Computed values

Cu(111) [Fm-3m]/Ba<sub>3</sub>V<sub>2</sub>O<sub>8</sub>(0001) [R-3m] interface | r²SCAN+rVV10 with HSE06 band edges (remark: this method failed a lab check: a barrier's change between two metals on one substrate) | electron barrier 3.41 eV | hole barrier 1.93 eV
Im-3m Ta(110) on C2/m Ga2O3(100) | r²SCAN+rVV10 with HSE06 band edges (remark: this method failed a lab check: a barrier's change between two metals on one substrate) | electron barrier 0.0788 eV | hole barrier 4.09 eV
quartz-type GeO<sub>2</sub>(0001) covered by Ir(001) | r²SCAN+rVV10 with HSE06 band edges | electron barrier 1.07 eV
Fm-3m Ir2P(111) on P63mc InN(10-10) | r²SCAN+rVV10 with HSE06 band edges (remark: this method failed a lab check: a barrier's change between two metals on one substrate) | electron barrier -0.513 eV | hole barrier 1.20 eV